Computed values

HSE gives the oxygen-oxygen pair ($\mathrm{O_{i}}$–$\mathrm{O_{i}}$) in bixbyite diindium trioxide in Ia$\bar{3}$ (defect charge +1, electron spin 1/2, point symmetry ~C1) a net spin on all the In atoms of 0.00 electrons and a net spin on all the O atoms of 1.00 electrons.